{"formula": "In4B2P5As", "sg": "P3m1", "xc": "rMGGAC", "calculated electronic band gap [eV]": 0.0}
{"formula": "6H-SiC", "case": "shear strain of +3.6% between the [11-20] and [1-100] directions", "xc": "DD-RSH-CAM", "calculated minimum direct band gap [eV]": 4.267, "expt.": "unstrained SiC (3C, F-43m): smallest direct gap 6.0 eV (298 K)"}